VMn3O8 in R-3m, +0.75% uniaxial strain along [11-20]; LDA; magnetic moment: 0.8 μ_B/atom